Computed values

transition-state theory on r2SCAN+rVV10 predicts that the etch step (*Si)2(*SiH)Si(CH3) + HF(g) → (*Si)2SiF(CH3) + *SiH2 (HF breaking the Si-Si dimer bond) on H-terminated Si(100)-(2×1) (one H per dimer atom) (cell area 1.18 nm²) (remark: this method missed its lab check on barriers) has a log10 of the rate of crossing the barrier in s⁻¹ (from the gas at 1 Torr, per free site, 25 °C) of -18.5, a log10 of the rate of crossing the barrier in s⁻¹ (from the gas at 1 Torr, per free site, 250 °C) of -9.3, a log10 of the rate of crossing the barrier in s⁻¹ (from the gas at 1 Torr, per free site, 600 °C) of -4.2, a log10 of the rate constant of crossing the barrier in s⁻¹ (from the adsorbed state, 25 °C) of -12.3 and a log10 of the rate constant of crossing the barrier in s⁻¹ (from the adsorbed state, 250 °C) of -2.0.
transition-state theory on RPBE//r2SCAN+rVV10 gives the reaction SiH3CH3(g) + H* → SiH2CH3* + H2(g) (exchange with a surface group; the two bonds swap partners) at a surface Ge atom next to Ge on 2×1-reconstructed silicon (001) surface passivated with hydrogen (cell area 2.36 nm²) (remark: not checked against measurements) a log10 of the rate of crossing the barrier in s⁻¹ (from the gas at 1 Torr, per free site, 400 °C) of -13.3, a log10 of the rate of crossing the barrier in s⁻¹ (from the gas at 1 Torr, per free site, 600 °C) of -9.4, a log10 of the rate of crossing the barrier in s⁻¹ (from the gas at 1 Torr, per free site, 800 °C) of -6.9 and a log10 of the rate of crossing the barrier in s⁻¹ (from the gas at 1 Torr, per free site, 1000 °C) of -5.2.
transition-state theory on r2SCAN+rVV10 predicts that the etch step (*O)Si(CH3)3 + HI(g) → (*O)SiI(CH3)2 + CH4(g) (HI replacing CH3) on silylated alpha-cristobalite SiO2 (101) surface, 2.4 O-SiMe3 and 2.4 OH per square nanometer (1.63 nm² supercell) (remark: this method missed its lab check on barriers) has a log10 of the rate of crossing the barrier in s⁻¹ (from the gas at 1 Torr, per free site, 25 °C) of -19.3, a log10 of the rate of crossing the barrier in s⁻¹ (from the gas at 1 Torr, per free site, 250 °C) of -10.2, a log10 of the rate of crossing the barrier in s⁻¹ (from the gas at 1 Torr, per free site, 600 °C) of -5.4, a log10 of the rate constant of crossing the barrier in s⁻¹ (from the adsorbed state, 25 °C) of -12.0 and a log10 of the rate constant of crossing the barrier in s⁻¹ (from the adsorbed state, 250 °C) of -2.1.
transition-state theory on ωB97M-V//r2SCAN+rVV10 gives the reaction Si3H8(g) + H* → SiH3* + Si2H6(g) (exchange with a surface group; the two bonds swap partners) at a surface Ge atom on (110) face of germanium capped with hydrogen atoms (1.36 nm² supercell) (remark: not checked against measurements; a lower path may exist) a log10 of the rate of crossing the barrier in s⁻¹ (from the gas at 1 Torr, per free site, 300 °C) of -17.6, a log10 of the rate of crossing the barrier in s⁻¹ (from the gas at 1 Torr, per free site, 400 °C) of -14.8, a log10 of the rate of crossing the barrier in s⁻¹ (from the gas at 1 Torr, per free site, 500 °C) of -12.7, a log10 of the rate constant of crossing the barrier in s⁻¹ (from the adsorbed state, 300 °C) of -9.6, a log10 of the rate constant of crossing the barrier in s⁻¹ (from the adsorbed state, 400 °C) of -6.3 and a log10 of the rate constant of crossing the barrier in s⁻¹ (from the adsorbed state, 500 °C) of -3.9.
transition-state theory on RPBE//r2SCAN+rVV10 gives the reaction H2(g) + C2H5* → H* + C2H6(g) (exchange with a surface group; the molecule's H atom bonds to the surface group's C atom, and the rest of the molecule stays on the surface) at a surface Ga atom on H-passivated GaN(0001), except at the reaction site (H on 3 of every 4 surface atoms, including a neighbouring Ga, 1.05 nm² slab cell) (remark: not checked against measurements) a log10 of the rate of crossing the barrier in s⁻¹ (from the gas at 1 Torr, per free site, 700 °C) of -1.6, a log10 of the rate of crossing the barrier in s⁻¹ (from the gas at 1 Torr, per free site, 900 °C) of -0.7 and a log10 of the rate of crossing the barrier in s⁻¹ (from the gas at 1 Torr, per free site, 1100 °C) of 0.0.
transition-state theory on RPBE//r2SCAN+rVV10 gives the reaction SiH2Cl2(g) → SiHCl2* + H* (dissociative adsorption) at the two atoms of one dimer (bare Si and bare Si) on clean Si(001)-2×1, with one C atom in the nearest like top site that isn't bonded to the site (2.36 nm² cell) (remark: r2SCAN+rVV10 missed its lab check on barriers) a log10 of the rate of crossing the barrier in s⁻¹ (from the gas at 1 Torr, per free site, 400 °C) of -1.5, a log10 of the rate of crossing the barrier in s⁻¹ (from the gas at 1 Torr, per free site, 600 °C) of -0.8, a log10 of the rate of crossing the barrier in s⁻¹ (from the gas at 1 Torr, per free site, 800 °C) of -0.4 and a log10 of the rate of crossing the barrier in s⁻¹ (from the gas at 1 Torr, per free site, 1000 °C) of 0.0.
transition-state theory on ωB97M-V//r2SCAN+rVV10 predicts that the reaction O-H* + HfCl4 → O-HfCl3* + HCl (first ligand exchange) on β-Si3N4(0001) terminated with 6.0 OH and 6.0 NH groups per nm² (1.50 nm² supercell) (remark: r2SCAN+rVV10 missed its lab check on barriers; a lower path may exist; the products lie above the transition state) has a log10 of the rate of crossing the barrier in s⁻¹ (from the gas at 1 Torr, per free site, 200 °C) of -0.4, a log10 of the rate of crossing the barrier in s⁻¹ (from the gas at 1 Torr, per free site, 300 °C) of -0.3, a log10 of the rate of crossing the barrier in s⁻¹ (from the gas at 1 Torr, per free site, 400 °C) of -0.3, a log10 of the rate constant of crossing the barrier in s⁻¹ (from the adsorbed state, 100 °C) of -2.7, a log10 of the rate constant of crossing the barrier in s⁻¹ (from the adsorbed state, 200 °C) of 0.4 and a log10 of the rate constant of crossing the barrier in s⁻¹ (from the adsorbed state, 300 °C) of 2.5.
transition-state theory on r2SCAN+rVV10 predicts that the etch step HF(g) → F (on 1 Ga) + H (on 1 As) (HF splitting its H-F bond, starting over Ga and As) on clean GaAs(110) (cell area 1.35 nm²) (remark: not checked against measurements) has a log10 of the rate of crossing the barrier in s⁻¹ (from the gas at 1 Torr, per free site, 600 °C) of 4.7, a log10 of the rate constant of crossing the barrier in s⁻¹ (from the adsorbed state, 25 °C) of 8.8, a log10 of the rate constant of crossing the barrier in s⁻¹ (from the adsorbed state, 250 °C) of 10.3 and a log10 of the rate constant of crossing the barrier in s⁻¹ (from the adsorbed state, 600 °C) of 11.1.